With TASK, we obtain for missing O atom with S added, near the boundary of amorphous SiO2 on amorphous InGaZnO4 (model 2) (at a depth of 0.5 Å in amorphous InGaZnO4 from interface 1) (remark: one site in one model; the glass itself may hold the carrier; includes a wider rearrangement of the stack; the same calculation in HSE06 missed its lab check) a defect level (+2/0) above E_V of a-InGaZnO4 of 0.26 eV.
With HISS, we obtain for oxygen vacancy (V_O) close to the interface between amorphous Al2O3 and amorphous InGaZnO4 (0.6 Å from interface 1 in a-Al2O3, coordinated by 3 Al) (remark: one site in one model; one charge is only metastable; not converged with the cell's size; a lower structure may be missing; the same calculation in HSE06 missed its lab check) a defect level (+2/0) above E_V of a-InGaZnO4 of 5.06 eV.